Calculated properties

Q: What does r2SCAN ΔSCF on r2SCAN+rVV10 geometries give for a C atom (in CO2; bonded to 2 O, and to C of the surface) of reacted CO2 (turned into C2H3O2 (with CH3 from the slab, on Si)) on (111) face of silicon in which each topmost atom carries one CH3 (adsorbed at a surface density of 0.87 × 10¹⁴ per cm²) (remark: not checked against measurements; other products may be lower; less sure, as electrons probably drifted into a level that the hole pulls down)?
A: The core-level C 1s binding-energy shift (relative to C bonded to 2 O in gaseous CO2) is -5.54 eV and the final-state (screening) part of the C 1s shift (relative to C bonded to 2 O in gaseous CO2) is -4.14 eV.

Task: estimate the LAK on r2SCAN geometries result for an O vacancy (charge +1; the missing O was bonded to 1 In, 1 Ga and 1 Zn; nearest metals Zn at 1.7 Å, Ga at 2.1 Å, In at 2.5 Å, Ga at 3.2 Å and Ga at 3.5 Å) in InGaZnO4 quenched into the amorphous state at 270 K ps⁻¹ (remark: not checked against measurements; a learned potential made the glass; this form is never the stable one in HSE06).
Answer: standard deviation of the whole ESR pattern from In, Ga and H hyperfine splittings 43.4 mT, standard deviation of the whole ESR pattern from In, Ga and H hyperfine splittings (without the nucleus that adds most) 10.2 mT and participation ratio of the spin (as a share of a cell of about 170 atoms) 0.053

Q: What does rev-vdW-DF2 give for the dissociation of Al(N(CH3)2)3Cl* into Al(N(CH3)2)2Cl* and N(CH3)2* on Al-terminated Al3Ta(110) (remark: this method puts whole depositions too far uphill)?
A: The reaction energy (each species adsorbed separately) is -1.00 eV.

Task: estimate the transition-state theory on r2SCAN+rVV10 result for the reaction Ru(EtCp)2 → C14H17Ru* + H* (by C-H scission, on the surface's metal atoms; Ru(EtCp)2 = bis(ethylcyclopentadienyl)ruthenium) at a full inhibitor layer of ethanol (bound by EtOH → C2H5O* + ½ H2; 6.7 per nm²) on bare TiN(100) surface (10 Pa gas pressure, 1.78 nm² cell) (remark: not checked against measurements; no saddle was found; the products lie above the transition state; with estimated vibrations).
Answer: log10 of the reaction probability per collision (250 °C) -20.8

Q: What does CCSD(T)//PBE0-D3(BJ) give for the gas-phase reaction Ge(NHMe)4 → Ge(NHMe)3 + NHMe (remark: not checked against measurements)?
A: The bond dissociation enthalpy at 298 K is 344.0 kJ/mol.

Q: What does one-shot HSE06 on r2SCAN+rVV10 orbitals and geometries give for a freestanding HfO2 membrane with (110) faces and 8 cation layers, derived from the monoclinic P21/c polymorph (surface excess of 1 O per 38 Å² on each side, as peroxo species) (remark: not checked against measurements; the k-mesh can miss a band edge)?
A: The ionisation energy (mean of both faces) is 7.23 eV, the electron affinity (mean of both faces) is 1.71 eV and the calculated band gap (counting any surface states) is 5.52 eV.

Task: estimate the PW6B95-D3(BJ)//ωB97X-D3(BJ) result for the gas-phase reaction HfI4 + Si(OCH3)(OSiH3)3 → Hf(CH3O)I3 + SiI(OSiH3)3 (second reactant: a molecular model of a methoxy group; surface modeled: silica) (remark: not checked against measurements).
Answer: reaction enthalpy at 298 K 16.5 kJ/mol

Task: estimate the HSE result for a vacancy of Ge in zinc-blende SiGe [F-43m] (an ordered alloy, charge -1, spin 1/2, about Cs symmetry, nucleus: Si with 4 Ge at 2.40 to 2.43 Å, 4.14 Å from the atom with the most spin) (remark: a lower, rearranged state exists; the state is in doubt; the ground state is unsure; the isotropic part lacks core polarization).
Answer: isotropic ²⁹Si hyperfine coupling a -26.5 MHz and axial ²⁹Si hyperfine coupling b (A∥ = a + 2b) -4.86 MHz

Task: estimate the B3LYP-D4/C-PCM result for the intermediate in the aqueous cleavage of the Si-H bond of SiH-H on an edge of a ten-atom cage cut from silicon and capped with H, as on a (100) face (a cluster model of silicon) by HF (3 further explicit waters, etchant at 1 mol/L, associative path; at this point: adduct).
Answer: Si-H distance (bond to the leaving group) 1.491 Å, Si-F distance (new bond) 1.871 Å and angle between the new bond and the bond to the leaving group 87 degrees

Task: estimate the r²SCAN result for TiSi2 [Fddd] (C54 structure, axes b < a < c, in biaxial tension in (010), equal strains in the plane, free along its normal).
Answer: strain normal to the plane (at 0.8% biaxial strain) -0.2 %, strain normal to the plane (at 2% biaxial strain) -0.6 %, strain normal to the plane (at 4% biaxial strain) -1.2 %, strain normal to the plane (at 6% biaxial strain) -1.8 % and strain normal to the plane (at 8% biaxial strain) -2.3 %

Q: What does scalar-relativistic Hartree-Fock give for an isolated pair of neutral Co and Sb atoms (lowest electronic state found, relative to the separate atoms) (remark: not checked against measurements)?
A: The interaction energy (0.7 Å apart) is 651.6 eV, the interaction energy (0.8 Å apart) is 403.6 eV, the interaction energy (0.9 Å apart) is 258.0 eV, the interaction energy (1 Å apart) is 166.9 eV, the interaction energy (1.1 Å apart) is 107.9 eV and the interaction energy (1.2 Å apart) is 70.42 eV.

Task: estimate the r2SCAN + T-matrix and Boltzmann transport result for Mo on Zn's site in wurtzite ZnO [P63mc] (charge +4, no free-carrier scattering, 1e20 defects/cm³) (remark: this method missed its lab check on dopants that give free carriers; the defect's scattering is probably a little low; the change in the bonds probably reaches beyond the atoms calculated; rough, as a distortion around the defect is nearly unstable).
Answer: lattice thermal conductivity at 300 K (perpendicular to c) 17.1 W/(m K) and lattice thermal conductivity at 300 K (along c) 18.4 W/(m K)

Task: estimate the r2SCAN + transition-state theory result for oxygen vacancy in amorphous indium–gallium–zinc oxide (In:Ga:Zn atomic ratio 1:2:1) (sample-averaged) (remark: a learned potential made the glass; not checked against measurements).
Answer: log10 of the defect's diffusivity in cm²/s (charge +2, at 100 °C) -22.1, log10 of the defect's diffusivity in cm²/s (charge +2, at 200 °C) -17.7, log10 of the defect's diffusivity in cm²/s (charge +2, at 300 °C) -14.9 and log10 of the defect's diffusivity in cm²/s (charge +2, at 400 °C) -12.9

Task: estimate the DFT-LDA result for perovskite SrTiO3 ((001) film clamped to the lattice of CaRuO3, space group I4cm, pseudocubic axes a ≤ b, single domain at 0 K and fixed strain) (remark: the same calculation in r2SCAN+rVV10 missed its lab check; the cell is polar, so this may be a frozen ferroelectric's response; omits the quantum motion that keeps real SrTiO3 non-polar).
Answer: mean static permittivity 89.7, static permittivity normal to the film 84.0, static permittivity along a 92.5, static permittivity along b 92.5 and static permittivity along c 84.0

Task: estimate the GGA-PBEsol result for a silver dopant on a scandium site in cubic scandium trialuminide (Al3Sc) [Pm-3m, cubic] (remark: not checked against measurements).
Answer: formation energy relative to that of Ag's most stable site (extreme Al-rich limit, where a native defect costs no energy) 0.14 eV, formation energy relative to that of Ag's most stable site (extreme Sc-rich limit, where a native defect costs no energy) 3.52 eV and formation energy relative to that of Ag's most stable site (chemical potentials midway between their two extremes) 1.83 eV

Q: What does HSE06-D3(BJ)//r2SCAN+rVV10 give for the etch step (*O)3SiF + HBr(g) → (*O)2SiBrF + *OH (HBr breaking the Si-O back bond) on α-cristobalite SiO2(101) with 4.9 single silanols per nm² (1.63 nm² cell) (remark: not checked against measurements)?
A: The adsorption energy before reaction (negative if bound) is -0.36 eV, the reaction energy (from the separated reactants to the product) is 0.83 eV and the reaction energy (from the separated reactants to the product, at the best site found) is 0.13 eV.

Task: estimate the harmonic transition-state theory on RPBE//rev-vdW-DF2 result for SiH3SiH2SiH2* dissociation to SiH3SiH2* + SiH2* on TaSi2(10-12)-Si.
Answer: log10 of the forward rate constant in s⁻¹ (200 °C) 7.1, log10 of the forward rate constant in s⁻¹ (300 °C) 8.2, log10 of the forward rate constant in s⁻¹ (400 °C) 8.9 and log10 of the backward rate constant in s⁻¹ (300 °C, per site at unit coverages) 3.5

Task: estimate the r2SCAN + Boltzmann transport with a constant mean free path result for orthorhombic Cu2 Sn1 Te3 [Imm2, orthorhombic] (r2SCAN-optimized geometry with lattice parameters a < c < b) (remark: this method missed its lab check; without dispersion, so weakly bound layers or chains may lie too far apart; its Fermi surface is small, so slight doping could change this greatly; it has a gap, or nearly one, in some functional, so may be no metal; a component's sign depends on the scattering that is assumed; the bands' parts of the mean Hall coefficient nearly cancel, so unequal scattering could change even its sign; so anisotropic that a polycrystal's value can lie far from the mean).
Answer: ordinary weak-field Hall coefficient at 295 K (negative if electron-like) (field along a) -72.9 ×10⁻¹⁰ m³/C, ordinary weak-field Hall coefficient at 295 K (negative if electron-like) (field along b) 102 ×10⁻¹⁰ m³/C, ordinary weak-field Hall coefficient at 295 K (negative if electron-like) (field along c) -134 ×10⁻¹⁰ m³/C and ordinary weak-field Hall coefficient at 295 K (negative if electron-like) (averaged over directions) -35.1 ×10⁻¹⁰ m³/C

Q: What does r2SCAN-D4//ωB97X-D3(BJ) give for the gas-phase reaction HfCpCl3 + Si(OCH3)(OSiH3)3 → Hf(OSi(OSiH3)3)Cl3 + cyclo[CH(CH3)CHCHCHCH] (second reactant: a molecular model of a methoxy group; surface modeled: silica) (remark: not checked against measurements; another of the model's groups binds in the highest saddle, which may lie too low)?
A: The activation enthalpy at 298 K (from separated reactants, singlet path) is 216.9 kJ/mol.

Task: estimate the RPBE//r2SCAN+rVV10 result for a full inhibitor layer of 1-hexyne (bound by BuCCH → C6H9* + ½ H2) on bare Ru(0001) (1.57 nm² cell, 6.3 molecules per nm²) (remark: r2SCAN+rVV10 missed its lab check on layers' densities and losses).
Answer: mean reaction energy per molecule -0.71 eV and reaction energy of putting back the most weakly held molecule 1.02 eV

Q: What does HISS give for oxygen atom at a regular site near the amorphous SiO2/amorphous InGaZnO4 interface, structural model 2 (2.3 Å into the amorphous InGaZnO4 from interface 1, total charge +1, reaction: O-H → H on another O, sought towards the channel's middle) (remark: one path at one site in one model; not checked against measurements)?
A: The forward barrier is 1.44 eV, the reverse barrier is 0.73 eV and the reaction energy (final less initial state) is 0.72 eV.

Task: estimate the a collision-limit estimate on r2SCAN-D4//PBE0-D3(BJ) result for the gas-phase reaction SbMe → Sb + Me (remark: not checked against measurements).
Answer: log10 of an upper bound on the high-pressure rate constant in s⁻¹ (200 °C) -5.9, log10 of an upper bound on the high-pressure rate constant in s⁻¹ (300 °C) -2.1 and log10 of an upper bound on the high-pressure rate constant in s⁻¹ (400 °C) 0.6

Task: estimate the HSE result for interstitial N in cubic BAs [F-43m] (charge -1) (remark: from a small supercell, whose images affect the defect strongly; rough, as it relaxed to another structure than r2SCAN's; that move may be an artifact of one k-point; rough, as its distortion may be an artifact of one k-point).
Answer: distance from N to B (the nearest B) 1.39 Å, distance from N to As (the nearest As) 1.72 Å, distance from N to As (the 2nd nearest As) 2.29 Å and distance from N to B (the 2nd nearest B) 2.52 Å

Q: What does PBEsol on rescaled r2SCAN geometries give for an interstitial phosphorus atom in cubic nickel monoaluminide (NiAl) [Pm-3m, cubic] (in equilibrium with P2 at 1 bar, compound phases excluded) (remark: not checked against measurements)?
A: The log10 of the solubility in P atoms per host atom (100 °C) is -41.0, the log10 of the solubility in P atoms per host atom (400 °C) is -24.4 and the log10 of the solubility in P atoms per host atom (800 °C) is -16.7.